Pt4GeSi3 (space group No. 6)
functional: r²SCAN
mass per unit volume: 12.6 g cm⁻³